Formula	Case	Theory	Remark	Result
the reaction Mo((CH3)3CN)* → Mo(CH3C(CH2)(CH3)N)* + H* on Mo(111)	-	r2SCAN+rVV10//rev-vdW-DF2	the same calculation in rev-vdW-DF2 missed its lab check	activation barrier from the adsorbed reactant 0.87 eV
C–O bond scission in CO* to give C* + O* on the Ru(0001) surface precovered with 5.9 CO/nm²	1.02 nm² cell	r2SCAN+rVV10//rev-vdW-DF2	the same calculation in rev-vdW-DF2 missed its lab check on clean surfaces' barriers	activation barrier from the adsorbed reactant 2.06 eV; reverse activation barrier from the separately adsorbed products 2.32 eV; energy of the transition state less that on the clean surface, both relative to the gas 0.15 eV
MoBr* dissociation into Mo* and Br* on O-precovered, Si-terminated tetragonal MoSi2(112) (12.1 O/nm²)	1.24 nm² cell	optB88-vdW//rev-vdW-DF2	the same calculation in rev-vdW-DF2 missed its lab check on clean surfaces' barriers; the surface itself rearranges; the layer rearranges into a higher form than its reference, and a lower one may exist; the layer has a lower arrangement that the search missed; may include a further rebuilding of the surface	activation barrier from the adsorbed reactant 0.20 eV
the reaction RhCl(PF3)* → RhCl* + PF3* on Rh(111)	-	rev-vdW-DF2	this method missed its lab check	activation barrier from the adsorbed reactant 0.46 eV
reaction SiCH3* → CH3* + Si* on Si-terminated C54-TiSi2(111)	-	rev-vdW-DF2	this method missed its lab check; the surface itself rearranges	activation barrier from the adsorbed reactant 1.36 eV
breakdown of Ir(CH2CHCH2)(CO)3 already adsorbed on iridium (111) into Ir(CO)3* and CH2CHCH2*	-	RPBE//rev-vdW-DF2	a bond is so stretched that an adsorbate may be little more than its pieces; a ligand is bound by another atom than usual; it probably has a faster way to split	activation barrier from the adsorbed reactant 0.96 eV
H transfer from adsorbed Cp to the N/Ti-terminated TiN(100) surface to form cyclo[CCHCHCHCH]* and H*	-	RPBE//rev-vdW-DF2	-	activation barrier from the adsorbed reactant 2.21 eV
dissociation of adsorbed Ta(NH3)Br2 to adsorbed TaBr2 and NH3 on N-terminated ε-TaN(10-11)	-	optB88-vdW//rev-vdW-DF2	the same calculation in rev-vdW-DF2 missed its lab check	activation barrier from the adsorbed reactant 0.58 eV